{"compound": "monoclinic scandium zirconium nitride ScZr5N6", "space_group": "C2/m, no. 12", "system": "(010) surface plane, 14.5 Å thick", "method": "DFT-HSE06", "work function Φ [eV]": 2.35}
{"compound": "orthorhombic Ti-Ta-Mo compound TiTa2Mo", "space_group": "Immm, no. 71", "system": "(010) surface plane, 9.2 Å thick", "method": "DFT (LDA)", "work function Φ [eV]": 4.86}
{"compound": "Co-Pd-Ni compound Co2Pd2Ni5", "system": "slab model of the (100) surface, around 10 Å in thickness, indices relative to the ordered structure's axes, outermost Co exchanged for Fe", "method": "DFT-PBEsol", "work function Φ [eV]": 4.33}
{"compound": "hexagonal C2SSiTi4", "space_group": "P-6m2, no. 187", "system": "(11-20) surface plane, 4.6 Å thick", "method": "r²SCAN+D3(BJ)-ATM", "work function Φ [eV]": 3.65}